First-principles data

LDA run on Au2Ga2SSe3 in P3m1, No. 156, on the lattice of In2Ga2SSe3 finished: D(E) averaged from about 0.2 eV below to about 0.2 eV above EF = 0.545 states/eV per atom
PBEsol run on SrPbZrRuO6 in Pmmm, No. 47, on the lattice of BaSrZrRuO6 (remark: doubtful) finished: D(E) averaged from about 0.2 eV below to about 0.2 eV above EF = 0.323 states/eV per atom, DOS spin polarization near EF = -22.67 %, maximum site-projected spin moment = 1.215 μ_B
AM05 run on VNbC in P3m1, No. 156 finished: D(E) averaged from about 0.2 eV below to about 0.2 eV above EF = 0.586 states/eV per atom, average Fermi velocity = 2.384 10⁵ m/s
r2SCAN run on HfTaN2 in P4/mmm, No. 123 finished: D(E) averaged from about 0.2 eV below to about 0.2 eV above EF = 0.382 states/eV per atom, average Fermi velocity = 9.424 10⁵ m/s
PBEsol run on CdC2Se2 in Pc, No. 7 (remark: doubtful) finished: D(E) averaged from about 0.2 eV below to about 0.2 eV above EF = 0.073 states/eV per atom
PBE run on TiTaAl6 in Cmmm, -3% biaxial strain in the (001) plane finished: D(E) averaged from about 0.2 eV below to about 0.2 eV above EF = 0.293 states/eV per atom
revPBE run on Ti4HgPbC2 in P-6m2, No. 187, +1% biaxial strain in the (11-20) plane, other dimensions held finished: D(E) averaged from about 0.2 eV below to about 0.2 eV above EF = 0.404 states/eV per atom
PBE run on Ru2PtIrSi4 in Pm finished: D(E) averaged from about 0.2 eV below to about 0.2 eV above EF = 0.265 states/eV per atom
SCAN run on Sr2Zr2P3Cl3 in Amm2, No. 38, at 2 GPa finished: D(E) averaged from about 0.2 eV below to about 0.2 eV above EF = 0.065 states/eV per atom
rSCAN run on Sn2HfTe4Se2, isolated sheet finished: D(E) averaged from about 0.2 eV below to about 0.2 eV above EF = 0.254 states/eV per atom
AM05 run on L12-ordered Fe3Pd, at 3 GPa finished: D(E) averaged from about 0.2 eV below to about 0.2 eV above EF = 1.067 states/eV per atom, average Fermi velocity = 2.968 10⁵ m/s, DOS spin polarization near EF = -68.18 %, maximum site-projected spin moment = 2.642 μ_B
PBEsol run on Ca2AgSn in Amm2, No. 38 finished: D(E) averaged from about 0.2 eV below to about 0.2 eV above EF = 0.488 states/eV per atom